Simulation summary

## HfZrO4 (I41/a), (110) surface, 7.1 Å film
PBEsol results
remark: doubtful: it includes the strain energy of another functional's geometry
surface energy per unit area: 1.17 J/m²

## Ni2B (dinickel boride) (I4/mcm), (101) face, 8.0 Å film
PBE results
remark: doubtful: it includes the strain energy of another functional's geometry
surface energy per unit area: 2.20 J/m²

## IrO2 (iridium(IV) oxide) (P4_2/mnm), (100) face, 6.8 Å film
MACE-MPA-0 (machine-learned potential) results
surface energy per unit area: 1.70 J/m²

## Si2CGe (11-20) surface (R3m), 5.3 Å film
PET-MAD-S 1.6 (machine-learned potential) results
surface energy per unit area: 1.35 J/m²

## W3GeSi5 (Fmm2), (010) surface, 13.8 Å film
PET-OMat-S (machine-learned potential) results
surface energy per unit area: 2.05 J/m²

## ordered Al0.5In0.25Ga0.25Te0.75Se0.25 (010) surface (Immm), 11.7 Å film
PET-OMat-S (machine-learned potential) results
surface energy per unit area: 0.12 J/m²

## α-quartz germanium(IV) oxide (0001) surface, 9.5 Å film
PBEsol results
surface energy per unit area: 0.67 J/m²

## Ta3GeSi5 (001) surface (C2), 13.2 Å film
PBEsol results
surface energy per unit area: 2.62 J/m²

## ordered InAs0.6Sb0.4 (100) surface (I-4m2), 6.7 Å film
r2SCAN results
surface energy per unit area: 0.54 J/m²

## cubic scandium(III) nitride (110) surface, 9.5 Å film
revPBE results
remark: doubtful: it includes the strain energy of another functional's geometry
surface energy per unit area: 2.60 J/m²

## β-Sn-type indium monoantimonide (100) surface, 17.4 Å film
MACE-MPA-0 (machine-learned potential) results
surface energy per unit area: 0.27 J/m²

## Ta2V (001) surface (Fmmm), 13.3 Å film
PBEsol results
surface energy per unit area: 2.49 J/m²

## MoSi (001) surface (P2_13), 9.7 Å film
SevenNet-0 (machine-learned potential) results
surface energy per unit area: 1.68 J/m²

## alpha-MoSi2 (I4/mmm), (001) surface, 7.8 Å film
LDA results
remark: doubtful: it includes the strain energy of another functional's geometry
surface energy per unit area: 2.67 J/m²

## ZB gallium monoarsenide (110) surface, 10.2 Å film
PBE results
surface energy per unit area: 0.57 J/m²
measured: surface energy 0.73 J/m² (single crystal, (110) face, indentation bend fracture)

## GaAlNAs (11-20) surface (R3m), 7.1 Å film
r2SCAN results
surface energy per unit area: 0.29 J/m²

## Ti2N2O (110) surface (Cmc2_1), 10.3 Å film
PBEsol results
surface energy per unit area: 1.21 J/m²

## AlPS4 (I-4), (100) surface, 5.5 Å film
MACE-MPA-0 (machine-learned potential) results
remark: doubtful
surface energy per unit area: -0.06 J/m²

## TiTa2 (0001) surface (P-3m1), 11.3 Å film
EAM (force field) results
surface energy per unit area: 2.35 J/m²

## fluorite-type CoSi2 (Fm-3m), (111) surface, 15.4 Å film
PBEsol results
surface energy per unit area: 1.70 J/m²

## KI (potassium iodide) (Fm-3m), (001) face, 7.0 Å film
PBE results
surface energy per unit area: 0.08 J/m²
measured: surface energy 0.139 J/m² ((001) face, extrapolated to 0 K, cleavage or contact angle)

## CoAg (P-6m2), (11-20) surface, 4.0 Å film
PBEsol results
surface energy per unit area: 1.47 J/m²

## AgAl6 (11-20) surface (R-3), 3.8 Å film
LDA results
remark: doubtful: it includes the strain energy of another functional's geometry
surface energy per unit area: 1.05 J/m²

## Fe2CoPd (110) surface (P4/mmm), 7.8 Å film
BLYP results
remark: doubtful: it includes the strain energy of another functional's geometry
surface energy per unit area: 1.62 J/m²